formula & symmetry & case & theory & result \\
\hline
tetragonal Ag2La2Si3O10 & I4/mmm, No. 139 & at the lattice parameters of Na2La2Si3O10 & r2SCAN meta-GGA & mean NN distance 1.893 angstrom; average distance from the Ag site to its 5 nearest neighbors 2.499 angstrom \\
GeSb2Se4 & - & two-dimensional crystal, ε_biax = +0.8% in plane & rev-vdW-DF2 & mean NN distance 2.791 angstrom; thickness excluding van der Waals radii 10.45 angstrom; minimum distance from Se to its nearest neighbors 2.648 angstrom; first-shell Se bond distance (max.) 3.004 angstrom \\
orthorhombic Ni4B3 & - & (001)-plane biaxial strain: -3%, cell clamped out of plane & r2SCAN meta-GGA & mean NN distance 1.948 angstrom; minimum distance from Ni to its nearest neighbors 1.950 angstrom; first-shell Ni bond distance (max.) 2.591 angstrom \\
tetragonal Ni15Al4Ge & P4/mmm, No. 123 & +0.75% [110]/[001] shear strain & DFT (PBEsol) & mean NN distance 2.480 angstrom; minimum distance from Al to its nearest neighbors 2.479 angstrom; first-shell Al bond distance (max.) 2.506 angstrom \\
orthorhombic AgCu2Sn & Amm2, No. 38 & (100)-plane biaxial strain: +1.5%, cell clamped out of plane & DFT (PBEsol) & mean NN distance 2.693 angstrom; minimum distance from Cu to its nearest neighbors 2.607 angstrom; first-shell Cu bond distance (max.) 3.137 angstrom \\
cubic Cs2RuCl6 & Fm-3m, No. 225 & +1.5% strain along the [001] axis, no transverse cell relaxation & DFT (PBEsol) & mean NN distance 2.602 angstrom; minimum distance from Cs to its nearest neighbors 3.575 angstrom; first-shell Cs bond distance (max.) 3.599 angstrom \\
monoclinic In6GaAlN8 & Pm, No. 6 & (001)-plane biaxial strain: -1.5%, cell clamped out of plane & DFT (PBE) & mean NN distance 2.059 angstrom; minimum distance from Al to its nearest neighbors 1.874 angstrom; first-shell Al bond distance (max.) 2.023 angstrom \\
monoclinic Co2GeSi & P2_1, No. 4 & +3% [001]/[010] shear strain & DFT (PBE) & mean NN distance 2.341 angstrom; minimum distance from Co to its nearest neighbors 2.309 angstrom; first-shell Co bond distance (max.) 2.869 angstrom \\